MnCuSi2 (P21) by DFT-r2SCAN => average distance from the Cu site to its 13 nearest neighbors 2.590 Å